Calculations on ThCr2Si2-type As₂LaNi₂ with r2SCAN meta-GGA yield a ΔEf of -0.9 eV per atom.
Calculations on orthorhombic NiSi₆Ti₂ in Immm with DFT (PBE) yield a cell volume per atom of 15 Å³/atom.